First-principles data

- cubic Cs2KCuCl6 (Fm-3m, #225): r²SCAN+rVV10 net moment 0.00 μB/atom
- monoclinic BaOs2O8 (C2/m, #12): r²SCAN+rVV10 net moment 0.00 μB/atom